Simulation summary

Within r²SCAN, the ordered Ge₀.₅Si₀.₅C(100) surface in Ama2 (7.9 Å thick layer) is found to have a surface energy γ of 0.21 J/m^2.
the Nb2 Si2 W1(100) surface in P4/mbm (13.1 Å thick layer) was studied in DFT-LDA (remark: doubtful: it includes the strain energy of another functional's geometry), where its surface energy γ equals 2.75 J/m^2.
Within vdW-DF-cx, the (110) surface of SrMg4 in I4/m (10.2 Å film) (remark: doubtful: it includes the strain energy of another functional's geometry) is found to have a surface energy γ of 0.84 J/m^2.
the ordered Ca₃Ga₀.₅Al₀.₅(100) surface in I4/mmm (13.1 Å thick layer) was studied in HSE (remark: doubtful: it includes the strain energy of another functional's geometry), where its surface energy γ equals 0.57 J/m^2.
Within optB88-vdW, the (10-10) surface of BaRh2In in P63/mmc (12.0 Å film) (remark: doubtful: it includes the strain energy of another functional's geometry) is found to have a surface energy γ of 1.44 J/m^2.
Within DFT-LDA, the Co1 O4 V1(100) surface in C2/m (16.6 Å thick layer) (remark: doubtful: it includes the strain energy of another functional's geometry) is found to have a surface energy γ of 1.34 J/m^2.
Within HISS, the ordered Hf₀.₇₅Zr₀.₂₅C(110) surface in P4/mmm (4.6 Å thick layer) (remark: doubtful: it includes the strain energy of another functional's geometry) is found to have a surface energy γ of 1.93 J/m^2.
The (100) surface of Pd5Au7 in C2/m (12.8 Å film) was studied in r²SCAN+SOC (remark: doubtful: it includes the strain energy of another functional's geometry), where its surface energy γ equals 1.41 J/m^2.